Simulation summary

Compound; Space group; System; Functional; net atomic charge of Li from Bader analysis, lowest-energy site in the fault [e]; Minimum Li–Ge separation for the most stable site within the fault [Å]; Q_Bader(Li), far from the fault [e]; Shortest nearest-neighbour distance d(Li–Ge) at a site remote from the fault [Å]
Ge (germanium); Fd-3m, cubic; interstitial Li atom at a coherent twin interface on the (111) plane, in the q = +1 charge state; r2SCAN (VASP); 0.9; 2.678; 0.9; 2.541